First-principles data

crystal & theory & remark & 0 K thermochemical limit for the reaction [eV] \\
\hline
the gas-phase dissociative electron attachment e⁻ + Hf(OMe)2 → Hf(OMe) + OCH3⁻ & B2GP-PLYP-D3(BJ)//ωB97X-D3(BJ) & not checked against measurements & 3.80 \\